Computed values

According to LAK, Sn2CN4 (space group Aea2) (uniaxially strained by +2.4% along [001], zero transverse strain) has a theoretical direct band gap of 2.264 eV.
According to r²SCAN, CoCu4In (space group F-43m) (remark: not the ground state; doubtful) has a cell volume per atom of 13.3 A^3/atom.
According to HSE, SrAg2Ga (space group R-3m) has a cell volume per atom of 25.1 A^3/atom.
According to HSE, Pb4Hg3S6Se (space group R3m) (under an applied pressure of 1 GPa) has a cell volume per atom of 30.9 A^3/atom.